Simulation summary

Task: estimate the transition-state theory on PBEsol with r2SCAN+rVV10's prefactor result for a single cobalt adatom on Cu(111) whose surface layer is a quarter Al (remark: not checked against measurements; the added element's arrangement is assumed; only a scale, as the barrier is under 3 kT).
Answer: hopping rate per path in the easiest direction at 250 °C 2.1e+11 s⁻¹ and hopping rate per path in the easiest direction at 400 °C 3.7e+11 s⁻¹

Task: estimate the transition-state theory on r2SCAN+rVV10 with PBEsol's prefactor result for a single molybdenum adatom on Ru(0001) whose surface layer is a quarter Ge (remark: not checked against measurements; the slab's magnetism may be an artefact; the added element's arrangement is assumed).
Answer: hopping rate per path in the easiest direction at 25 °C 460 s⁻¹, hopping rate per path in the easiest direction at 100 °C 43000 s⁻¹, hopping rate per path in the easiest direction at 250 °C 7.6e+06 s⁻¹ and hopping rate per path in the easiest direction at 400 °C 1.3e+08 s⁻¹